## Ti₂CN [No. 141], F bound to the Ti vacancy
PBEsol on rescaled r2SCAN geometries results
remark: not checked against measurements; the lowest interstitial has a host atom off its site, which may take a high barrier to reach; in the undisturbed crystal it would dissolve less, bind to vacancies much more strongly and perhaps move faster
log10 of the vacancies per host atom needed to trap half of the F (100 °C): -56.5
log10 of the vacancies per host atom needed to trap half of the F (400 °C): -31.4
log10 of the vacancies per host atom needed to trap half of the F (800 °C): -19.8

## 2H-molybdenum diselenide, Pb_Mo
r2SCAN+rVV10 results
distance from the Pb atom to its nearest neighbour, Se (charge +1): 2.71 Å
displacement of the Pb atom from the lattice site (charge +1): 0.08 Å
distance from the Pb atom to its nearest neighbour, Se (charge 0): 2.71 Å
displacement of the Pb atom from the lattice site (charge 0): 0.08 Å
distance from the Pb atom to its nearest neighbour, Se (charge -1): 2.69 Å
displacement of the Pb atom from the lattice site (charge -1): 0.14 Å

## α-alumina, C_Al-Cl_O complex, charge +1, spin 1/2, about C1 symmetry, nucleus: O with 1 C at 1.40 Å and 3 Al at 1.95 to 2.18 Å, 1.4 Å from the atom with the most spin
HSE results
principal ¹⁷O hyperfine value (smallest in size): -13.4 MHz
principal ¹⁷O hyperfine value (middle in size): -15.7 MHz
principal ¹⁷O hyperfine value (largest in size): -44.3 MHz
core-polarization part of the isotropic ¹⁷O hyperfine coupling: 5.20 MHz

## ZrSi₂ (zirconium disilicide) [No. 63], random substitution of silicon by zirconium, Si-site fraction 18%, overall site fraction 11.8/100, no phonons, direction-averaged
PBEsol + Kubo-Greenwood results
remark: the lattice partly rebuilt itself on relaxing; a cell changed shape, which a film might not allow
residual resistivity: 197 μΩ cm
residual resistivity per defect concentration: 17 μΩ cm per % of sites

## amorphous In-Ga oxide (In:Ga = 3:1), H atom (of a hydroxyl; nearest O at 0.977 and 1.97 Å; its O has In at 2.24 Å (which has 6 O), In at 2.40 Å (6 O), In at 2.47 Å (6 O)) at interstitial H (charge +1; as a hydroxyl; nearest metals In at 2.4 Å, In at 2.6 Å, In at 2.6 Å, In at 2.8 Å and In at 2.9 Å)
r²SCAN results
remark: such values missed their lab check, which had only other elements; a learned potential made the glass
quadrupole coupling C_Q of ²H: 0.259 MHz
field-gradient asymmetry η: 0.04

## parallel bilayer of GaSe with its upper layer shifted 5/12 of the cell's long diagonal from AbbA AbbA stacking, at +2% biaxial strain, sites lettered from the bottom, anions in capitals, AbbA BccB is at 1/3
r2SCAN+rVV10 results
remark: not checked against measurements
energy relative to AbbA BccB stacking: 8.86 meV per unit cell
interlayer spacing between the facing atomic planes: 3.341 Å
electrostatic potential step (vacuum above minus below): -9.7 mV

## As impurity at the Σ9 (114)[11̄0] symmetric tilt grain boundary in body-centered cubic Mo, Mo substitutional site, 1.9 Å off the boundary plane, 1 solute/0.84 nm²
r²SCAN results
remark: this method missed its lab check
segregation energy from a substitutional site in bulk Mo (negative if bound): -0.77 eV

## H-transfer step from adsorbed SiH(CH₃)₃ to the Pt(111) surface, SiH(CH₃)₃* → Si(CH₃)₃* + H*
RPBE//rev-vdW-DF2 results
remark: not checked against measurements
reaction energy (each species adsorbed separately): -1.19 eV